compound & space group & system & theory & remark & result & measured \\
\hline
ZrNa$_{2}$SeO$_{6}$ & R$\bar{3}$ & - & DFT-LDA & - & computed lowest direct bandgap 1.800 eV & - \\
LiNbO3-type zinc metagermanate & R3c & - & TASK & - & harmonic average of the effective mass of holes over crystal directions 2.604 m_0 & - \\
vanadium aluminum carbide & R3m & - & PET-OMat-S (machine-learned potential) & - & θ$_{D}$ from the mean sound velocity 725.1 K & V2AlC (211 MAX phase, P63/mmc): Debye temperature 681 K (calorimetric) \\
RuV$_{10}$ & C2/m & - & DFT (PBEsol) & without LO-TO splitting & highest phonon wavenumber at q = 0 (without LO–TO splitting) 291 cm^-1 & - \\
yttrium oxyfluoride & R$\bar{3}$m & at the lattice parameters of BiOF & rVV10 & - & ⟨d$_{NN}$⟩ 2.378 Å; mean distance d$_{avg}$ of the 8 nearest atoms from the Y site 2.499 Å & - \\
Ag3MnF7 & Cm & - & MS-PBEl & - & total magnetic moment per atom 0.27 μ_B/atom & - \\
Pb4Mg2Se5Te & P-3m1 & - & PET-OMat-S (machine-learned potential) & - & lowest ω$_{opt}$(Γ) (< 0 if imaginary) 27.47 cm^-1 & - \\
Pt$_{4}$Mg$_{2}$SrSi$_{4}$ & I$\bar{4}$2m & at 5 gigapascals & r2SCAN meta-GGA & - & V/N 17.8 Å³ per atom & - \\
Au$_{8}$TaZr$_{3}$ & Immm & at the lattice parameters of TaNb$_{3}$Au$_{8}$ & r2SCAN meta-GGA & - & ⟨d$_{NN}$⟩ 2.695 Å; mean distance d$_{avg}$ of the 14 nearest atoms from the Zr site 2.985 Å & - \\
C$_{12}$H$_{24}$N$_{2}$Te$_{2}$ & P$\bar{1}$ & - & HSE06+D3 & doubtful & harmonic average of the effective mass of holes over crystal directions 2.539 m_0 & - \\
brownmillerite-type dicalcium aluminate & - & at 2 gigapascals & r2SCAN meta-GGA & - & electron effective mass m* 0.49 m_0 & - \\
PbMn$_{3}$ & P4mm & - & DFT (PBEsol) & - & DOS within ~0.4 eV of E$_{F}$ 0.935 states/eV per atom; highest spin magnetic moment among all atomic sites 2.947 μB & - \\
W$_{2}$CrTaC$_{3}$ & R3m & at the lattice parameters of TaNbW$_{2}$C$_{3}$ & r2SCAN meta-GGA & - & ⟨d$_{NN}$⟩ 2.128 Å; mean distance d$_{avg}$ of the 3 nearest atoms from the Cr site 1.961 Å & - \\
ordered Ge$_{3}$Sn$_{0.5}$Si$_{1.5}$C$_{3}$ & Pm & - & r2SCAN meta-GGA & - & V/N 14.1 Å³ per atom & - \\
selenium hexafluoride & Im$\bar{3}$m & at 6 gigapascals & rev-vdW-DF2 & - & C$_{11}$ 145.0 GPa; C$_{12}$ 12.61 GPa; C$_{44}$ -5.86 GPa & - \\
PbGe3Se6 & Pm & +4.5% shear strain between [100] and [010] & HSE06 hybrid DFT & - & computed bandgap 0.00 eV & - \\